Simulation summary

Formula, Space group, Theory, Remark, Result
FrNa2AsSe4, #121, DFT (PBEsol), doubtful, hole effective mass (harmonic mean over directions) 1.805 m₀
MoIn2SbO8, #65, hybrid DFT (HSE06), not the ground state, hole effective mass (harmonic mean over directions) 0.995 m₀; maximum site-projected spin moment 0.599 Bohr magnetons
KIrS2, #160, DFT (PBEsol), -, hole effective mass (harmonic mean over directions) 0.957 m₀; Voigt–Reuss–Hill shear modulus 40.04 GPa; Young's modulus (Voigt–Reuss–Hill average) 102.3 GPa; C11 169.3 GPa; C12 60.90 GPa
Sr2AuO2I, #166, PBEsol+D3(BJ), doubtful, hole effective mass (harmonic mean over directions) 6.178 m₀
Al2GeSe, I-42d, DFT (LDA), -, hole effective mass (harmonic mean over directions) 0.517 m₀; Voigt–Reuss–Hill shear modulus 34.17 GPa; Young's modulus (Voigt–Reuss–Hill average) 86.81 GPa; C11 91.81 GPa; C12 50.01 GPa
CdSbI, #11, SCAN+rVV10, doubtful: the gap is so narrow that the bands may be inverted, hole effective mass (harmonic mean over directions) 0.186 m₀
Mg4ZnCdSe6, #12, DFT (PBEsol), -, hole effective mass (harmonic mean over directions) 0.724 m₀; Voigt–Reuss–Hill shear modulus 38.68 GPa; Young's modulus (Voigt–Reuss–Hill average) 97.50 GPa; Poisson's ratio (Voigt–Reuss–Hill average) 0.260; longitudinal sound velocity vl (polycrystalline) 4.836 km s⁻¹
MgCdZn2Te4, #121, MGGAC, -, hole effective mass (harmonic mean over directions) 0.365 m₀